Calculated properties

crystal	space group	case	method	result
orthorhombic Cu₅Ga₄Mg₂	No. 69	-	LDA	density of states within about 0.4 eV of the Fermi energy 0.262 states/eV per atom
K2HN3C3O3	Cmcm	As substituting for C (site 2 of 2), 1 in 6	SCAN+rVV10	total magnetic moment per cell 1 μ_B; largest on-site spin moment 0.220 μ_B
cubic Ba₂HfO₆Y	No. 225	vanadium on the Hf site, 1 of 4 replaced	r2SCAN	lattice parameter along the a axis 8.519 Å; ⟨d⟩ from the doped site to its 6 NNs 1.906 Å; relative variation of the volume per atom -2.564 %
monoclinic BSc₆Se₅	No. 12	S_{Se} (site 3 of 3), 1 of 15 replaced	PET-OMat-S (machine-learned potential)	substitution energy E_sub -0.38 eV